When a (0001)-oriented surface of hexagonal diamond Si in P63/mmc, hexagonal (hydrogen-terminated film, 15.9 Å thick) is calculated with PBE, the slab thickness between the outermost non-H nuclei is 13.46 angstrom and the smallest separation between two non-hydrogen atoms is 2.353 angstrom.

We ran r2SCAN on a (110)-oriented surface of diamond-cubic Ge in Fd-3m, cubic (hydrogen-terminated film, 14.3 Å thick) and found that its slab thickness between the outermost non-H nuclei is 11.95 angstrom and its smallest separation between two non-hydrogen atoms is 2.435 angstrom.

We ran PBEsol on a (010)-oriented surface of monoclinic ordered Si0.5Ge0.5 in Cm, monoclinic (hydrogen-terminated film, 7.9 Å thick) and found that its slab thickness between the outermost non-H nuclei is 5.891 angstrom and its smallest separation between two non-hydrogen atoms is 2.341 angstrom.

We ran PBE on the (110) surface of 3C-SiC in F-43m (12.4 Å film, hydrogen-capped) and found that its slab thickness between the outermost non-H nuclei is 10.84 angstrom and its smallest separation between two non-hydrogen atoms is 1.879 angstrom.

When the (001) surface of α-Sn in Fd-3m (8.3 Å film, hydrogen-capped) is calculated with PBE, the slab thickness between the outermost non-H nuclei is 6.508 angstrom and the smallest separation between two non-hydrogen atoms is 2.851 angstrom.